Computed values

K2AsHF6 (P1) by r²SCAN → ΔH_f -2.5 eV/atom